crystal; symmetry; method; remark; result
SmPt₂B₂C; P4/mmm; DFT (r2SCAN); 4f moments left out; magnetic moment 0.0 μB per atom
Ce2AsN2; I4/mmm; DFT (r2SCAN); -; formation energy -1.4 eV/atom
YNb₃N₆; C2; DFT (r2SCAN); -; V/N 14 Å³ per atom
AcPt; Cmcm; DFT-PBE; -; calculated band gap 0.0 eV
copper thiophosphate; P-43m; r²SCAN+rVV10; -; calculated band gap 0.0 eV
KAuO2; Pmmm; r²SCAN+rVV10; -; formation energy -0.9 eV/atom
CrB-type ThRh; -; DFT (r2SCAN); -; "crystallographic density D_x 11.99 g/cm3; energy relative to competing phases -131 meV per atom; atomisation energy per atom 6.69 eV/atom; total DOS at the Fermi energy 0.58 per eV per atom"
BaCuBi; P63/mmc; DFT (r2SCAN); -; calculated band gap 0.0 eV